Sn2Fe5VGe2 (space group Cm) / MACE-MPA-0 (machine-learned potential) / V/N: 15.0 A^3/atom